DFT results

BaMg2AgIn [I4mm] by PET-OMat-S (machine-learned potential) => lowest ω_opt(Γ) (< 0 if imaginary) 70.36 1/cm
cubic Ti6Al2O [#225] by MACE-MPA-0 (machine-learned potential) => lowest ω_opt(Γ) (< 0 if imaginary) 127.6 1/cm
tetragonal ordered Ta0.5Nb0.5W0.5Mo0.5 [#99] by SevenNet-0 (machine-learned potential) => lowest ω_opt(Γ) (< 0 if imaginary) 83.90 1/cm
rhombohedral Mo2AlC [#166] by DFT-HSE06 => lowest ω_opt(Γ) (< 0 if imaginary) 134.2 1/cm
triclinic ScAsS2 [#1] by DFT-r2SCAN => lowest ω_opt(Γ) (< 0 if imaginary) 72.05 1/cm, average ε_∞ 7.135, directionally averaged long-wavelength refractive index 2.671
diyttrium carbide electride [#166], +0.8% (0001) biaxial strain by DFT-r2SCAN => lowest ω_opt(Γ) (< 0 if imaginary) 127.0 1/cm
rhombohedral ZnTlAsSe [#160] by PET-OMat-S (machine-learned potential) => lowest ω_opt(Γ) (< 0 if imaginary) 35.49 1/cm, average κ_L at 300 K 2.826 W/m·K, κ_L perpendicular to c at 300 K 2.839 W/m·K, phonon thermal conductivity along the c-axis at 300 K 2.799 W/m·K, lattice thermal conductivity (κ_xx + κ_yy + κ_zz)/3 at 300 K with one isotope per element 2.840 W/m·K
orthorhombic Na2GeClBr3 [#71] by MACE-MPA-0 (machine-learned potential) => lowest ω_opt(Γ) (< 0 if imaginary) -86.12 1/cm
hexagonal Ni3In [#194], -2.4% axial strain along [1-100] at fixed cross-section by DFT-r2SCAN => lowest ω_opt(Γ) (< 0 if imaginary) 87.90 1/cm
Ti3Se2 [I4/mmm] by BEEF-vdW => lowest ω_opt(Γ) (< 0 if imaginary) 78.96 1/cm
3R beta-CuCNS by DFT-r2SCAN => lowest ω_opt(Γ) (< 0 if imaginary) 113.0 1/cm
chalcopyrite CdSiSb2 by DFT-r2SCAN => lowest ω_opt(Γ) (< 0 if imaginary) 39.27 1/cm, average κ_L at 300 K 6.508 W/m·K, κ_L perpendicular to c at 300 K 6.759 W/m·K, phonon thermal conductivity along the c-axis at 300 K 6.006 W/m·K, lattice thermal conductivity (κ_xx + κ_yy + κ_zz)/3 at 300 K with one isotope per element 6.639 W/m·K